Computed values

Within r2SCAN on r2SCAN+rVV10 geometries, the adsorbed product of the step N-H* + N-HfCl3* → (N)2HfCl2* + HCl (earlier: HfCl4 binds at N-H and loses Cl as HCl) on β-Si3N4(0001) with 6.0 NH2 and 6.0 NH per nm² (coverage 0.67 per nm²) (remark: the product may have lower forms) is found to have a vacuum level (VL) shift due to the adsorbate, referenced to the adsorbate-free surface of 1.18 eV.

Within r2SCAN on r2SCAN+rVV10 geometries, reacted acetone (inserted into a surface Si-O bond) on amorphous SiO2 with 4.1 F per nm² (coverage 0.69 per nm²) (remark: one small patch, and a learned potential made the glass; the surface is metastable, as it has a lower form; other products may be lower) is found to have a vacuum level (VL) shift due to the adsorbate, referenced to the adsorbate-free surface of -0.36 eV.

Adsorbed atomic O on amorphous HfO$_2$ with 6.7 OH groups/nm² (coverage 0.84 × 10¹⁴ cm⁻²) was studied in r2SCAN on r2SCAN+rVV10 geometries (remark: one small patch, and a learned potential made the glass; a bond of the surface opens), where its vacuum level (VL) shift due to the adsorbate, referenced to the adsorbate-free surface equals 0.16 eV.

The adsorbed product of the step O-H* + Si(OEt)4 → O-Si(OEt)3* + EtOH on (0001)-oriented α-Al$_2$O$_3$ with its surface hydroxylated to 15.3 bridging OH per nm² (coverage 0.73 × 10¹⁴ cm⁻²) was studied in r2SCAN on r2SCAN+rVV10 geometries (remark: the product may have lower forms), where its vacuum level (VL) shift due to the adsorbate, referenced to the adsorbate-free surface equals -0.27 eV.

Within r2SCAN on r2SCAN+rVV10 geometries, reacted AlMe2(OiPr) (inserted into a surface Si-Si bond) on hydrogen-passivated Si(100)-2×1 surface with a single H on every dimer atom (coverage 0.85 × 10¹⁴ cm⁻²) (remark: other products may be lower) is found to have a vacuum level (VL) shift due to the adsorbate, referenced to the adsorbate-free surface of -0.32 eV.

The adsorbed product of the step O-H* + Si2Cl6 → O-Si(SiCl3)Cl2* + HCl (SiCl3 = trichlorosilyl) on amorphous InGaZnO$_4$ with 6.9 OH groups/nm² (coverage 0.86 × 10¹⁴ cm⁻²) was studied in r2SCAN on r2SCAN+rVV10 geometries (remark: one small patch, and a learned potential made the glass; the surface is metastable, as it has a lower form; the product may have lower forms), where its vacuum level (VL) shift due to the adsorbate, referenced to the adsorbate-free surface equals 0.37 eV.